{"compound": "clean W(110)", "system": "ordered monolayer of the carboxylic acid C7H6O2 (R-COOH → RCOO* + ½ H2, R = phenyl), molecular coverage 3.54 nm⁻², 1 per periodic cell", "method": "rev-vdW-DF2", "remark": "not checked against measurements", "work function of the uncoated surface [eV]": 5.09}
{"compound": "bare Cu(111)", "system": "ordered monolayer of the phosphonic acid C10H6F17O3P (R-PO(OH)2 → RPO3* + H2, R = 1H,1H,2H,2H-perfluorodecyl), 3.04 molecules per nm², 1 per cell", "method": "optB88-vdW on rev-vdW-DF2 geometries", "remark": "not checked against measurements; noisy by about 0.05 eV", "work function of the uncoated surface [eV]": 5.06}
{"compound": "clean Ru(0001)", "system": "ordered monolayer of the thiol C10H5F17S (R-SH → RS* + ½ H2, R = 1H,1H,2H,2H-perfluorodecyl), molecular coverage 3.17 nm⁻², 2 per periodic cell", "method": "optB88-vdW on rev-vdW-DF2 geometries", "remark": "not checked against measurements; noisy by about 0.05 eV", "work function of the uncoated surface [eV]": 5.32}
{"compound": "unmodified TiN (100) surface", "system": "ordered monolayer of the phosphonic acid C6H7O3P (R-PO(OH)2 → RPO3* + H2, R = phenyl), molecular coverage 3.74 nm⁻², 1 per periodic cell", "method": "optB88-vdW on rev-vdW-DF2 geometries", "remark": "not checked against measurements; noisy by about 0.05 eV", "work function of the uncoated surface [eV]": 3.20}
{"compound": "bare Mo(110)", "system": "ordered monolayer of the carboxylic acid C11H5F17O2 (R-COOH → RCOO* + ½ H2, R = 1H,1H,2H,2H-perfluorodecyl), 3.58 molecules per nm², 1 per cell", "method": "BEEF-vdW on rev-vdW-DF2 geometries", "remark": "not checked against measurements", "work function of the uncoated surface [eV]": 4.79}
{"compound": "clean Au(111)", "system": "ordered monolayer of the thiol C6HF5S (R-SH → RS* + ½ H2, R = pentafluorophenyl), molecular coverage 3.43 nm⁻², 2 per periodic cell", "method": "r²SCAN+rVV10 on rev-vdW-DF2 geometries", "remark": "not checked against measurements; without the herringbone reconstruction", "work function of the uncoated surface [eV]": 5.28}
{"compound": "clean Co(0001)", "system": "ordered monolayer of the phosphonic acid C8H19O3P (R-PO(OH)2 → RPO3H* + ½ H2, R = octyl), molecular coverage 3.81 nm⁻², 1 per periodic cell", "method": "optB88-vdW on rev-vdW-DF2 geometries", "remark": "not checked against measurements; noisy by about 0.05 eV", "work function of the uncoated surface [eV]": 5.23}
{"compound": "bare Ir(111)", "system": "ordered monolayer of the thiol C4H10S (R-SH → RS* + ½ H2, R = butyl), 4.49 molecules per nm², 2 per cell", "method": "BEEF-vdW on rev-vdW-DF2 geometries", "remark": "not checked against measurements", "work function of the uncoated surface [eV]": 5.72}
{"compound": "bare Ag(111)", "system": "ordered monolayer of the thiol C8H18S (R-SH → RS* + ½ H2, R = octyl), 5.56 molecules per nm², 2 per cell", "method": "optB88-vdW on rev-vdW-DF2 geometries", "remark": "not checked against measurements; noisy by about 0.05 eV", "work function of the uncoated surface [eV]": 4.79}